Within r2SCAN+rVV10, Mg2NaKH2F4 (Immm) is found to have a magnetic moment per atom of 0.00 μB per atom.
Ga8Ge (Fmmm) was studied in r²SCAN, where its magnetic moment per atom equals 0.00 μB per atom.